Q: What does PET-OMat-S (machine-learned potential) give for Zn4MgS4Se (R3m, rhombohedral)?
A: The formation enthalpy is -0.91 eV atom⁻¹.